First-principles data

low-cristobalite SiO2 (101) facet terminated by single silanols at 4.9/nm², N atom (bonded to 2 C and Ga) of intact adsorbed Ga(NMe2)3, surface coverage 0.61 nm⁻² / r2SCAN+rVV10 (remark: at best metastable, as a reacted form is lower) / smallest bond length d(N–C) 1.45 angstrom / longest N–C bond 1.46 angstrom / d(N–Ga) 1.88 angstrom / vertical offset Δz from the highest non-H atom of the pre-adsorption surface 2.7 angstrom
clean Ru(0001), N atom (bonded to 2 C and Ti) of intact adsorbed Ti(NMe2)4, surface coverage 0.99 nm⁻² / r2SCAN+rVV10 / smallest bond length d(N–C) 1.44 angstrom / longest N–C bond 1.45 angstrom / d(N–Ti) 1.98 angstrom / vertical offset Δz from the highest non-H atom of the pre-adsorption surface 4.4 angstrom